When an O atom (bonded to 1 In, 1 Ga and 2 Zn; 3.90 Å from the defect) at interstitial H (charge +1; as a hydroxyl; nearest metals Zn at 2.5 Å, Zn at 2.5 Å, Ga at 2.5 Å, In at 2.7 Å and In at 3.2 Å) in amorphous InGaZnO_x (In/Ga/Zn molar ratio 2/1/2) is calculated with r²SCAN (remark: such values missed their lab check; a learned potential made the glass), the oxygen-17 quadrupolar coupling C_Q is 2.27 MHz and the asymmetry parameter η of the electric field gradient tensor is 0.53.